Simulation summary

[r²SCAN] intermetallic Pt6Pd5Ga (#71): ΔHf = -0.2 eV/atom
[r²SCAN] intermetallic TiFeCoGa (#216), Fe(Co)^{0} defect, periodic cell with 32 atoms: DOS within ~0.4 eV of EF = 0.388 states/eV per atom
[HSE] LiCaSb (lithium calcium antimonide) (#62), Ni(Li) defect, 1 out of 8 (remark: doubtful): theoretical widest gap in the density of states around EF = 0.869 eV, M_tot per cell = 1 μ_B
[BEEF-vdW] (0001) intermetallic Ba6Sr8Ni surface (#148), 13.9 Å thin film: work function = 2.6 eV
[HSE] (10-10) Pb2Sn4S3Se3 surface (#164), 10.8 Å thin film (remark: doubtful: it includes the strain energy of another functional's geometry): surface energy σ = 0.2 J/m2
[r²SCAN] intermetallic Hf3Ti2Pt3 (#193): a-axis length = 8.043 Å, lattice parameter c = 5.114 Å
[SCAN+rVV10] intermetallic YSc2Al (#123), Sc(Al)^{0} defect, periodic cell with 32 atoms: DOS within ~0.4 eV of EF = 1.218 states/eV per atom
[MACE-MPA-0 (machine-learned potential)] (010) HfGeN2O surface (#9), 9.3 Å thin film (remark: doubtful: the cells may differ in a second way, such as a distortion that only some of them made, so their differences needn't come from the stated change): surface energy σ = 1.2 J/m2
[HSE] SrPtGa3 (Cmcm), (100) surface, 12.6 Å film (remark: doubtful): DOS within ~0.2 eV of EF = 0.312 states/eV per atom
[HSE] KLiZnTe2 (potassium lithium zinc telluride) (#12), (110) surface plane, 8.3 Å thin film: ionization potential = 5.1 eV
[r2SCAN+D3(BJ)] intermetallic Sc5IrPt4 (#123): DOS within ~0.4 eV of EF = 0.563 states/eV per atom
[HSE] ordered PtS0.5Se1.5, Pt(Se)^{0} defect (site 1 of 2) in a sheet, periodic cell with 24 atoms: thickness d from the bottommost to the topmost atom = 2.752 Å, mean outward displacement of first-shell atoms from the defect site = 0.004 Å, greatest distance moved by any host atom = 0.033 Å
[SevenNet-l3i5 (machine-learned potential)] Pb2CdS3 (lead cadmium sulfide) (#71): compression modulus = 60 GPa
[GGA-PBEsol] Ta3Nb4N7 (tantalum niobium nitride) (#156), Bi(Nb) defect (site 2 of 4), x_Bi = 6.25%: theoretical gap between the highest occupied and lowest unoccupied levels = 0.000 eV
[GGA-PBEsol] intermetallic Zr2PdAl3 (#194): volume = 17 Å³/atom
[HSE] Sn2Ge3S2Se3 (#8), v(Se)^{0} defect (site 2 of 3), 30-site supercell, all Δμ = 0 relative to the elemental phases (remark: doubtful: it includes the strain energy of another functional's geometry): defect formation energy = 2.2 eV